Calculated properties

## MoTaN2 (P-6m2)
r²SCAN+SOC results
ΔHf: -0.8 eV per atom

## W3HfN2 (P4mm)
mBEEF results
average DOS within approximately ±0.4 eV of the Fermi level: 0.306 states/eV per atom

## HCoOCl (11-20) (P6_3mc), 8.2 Å slab
PBEsol+DMFT results
largest paramagnetic-state d-shell local moment at long times: 2.895 μB
largest instantaneous d-electron local moment: 2.913 μB

## Pu2O2S (P-3m1), neutral v_O, supercell of 30 atoms
TM results
net spin magnetisation per cell: 61.94 μB
largest on-site spin moment: 5.110 μB